Simulation summary

| crystal | space group | theory | bulk modulus [GPa] |
|---|---|---|---|
| TiNb2Ru6Al3 | Immm, orthorhombic | MACE-MPA-0 (machine-learned potential) | 254 |
| HfZrTaS6 | P312, trigonal | rVV10 | 43 |
| Pd4MgAl3 | Im-3m, cubic | r²SCAN | 155 |
| Ag3Pt2Cu3 | C2/m, monoclinic | PET-OMat-S (machine-learned potential) | 139 |
| Co2Pt2NiAl | P4mm, tetragonal | PET-OMat-S (machine-learned potential) | 172 |
| Sc3BiTe2 | Immm, orthorhombic | GGA-PBEsol | 68 |
| YScIn4N6 | C2/m, monoclinic | GGA-PBEsol | 180 |
| NaGeSb | P63mc, hexagonal | GGA-PBEsol | 30 |
| HfZr3Pd4Ge4 | Cm, monoclinic | PET-OMAD-S (machine-learned potential) | 140 |
| As2SSe2 | R-3m, rhombohedral | rev-vdW-DF2 | 41 |
| La2SiBr2 | C2/m, monoclinic | rev-vdW-DF2 | 25 |
| CoNi5Cu4 | P4/mmm, tetragonal | EAM (force field) | 151 |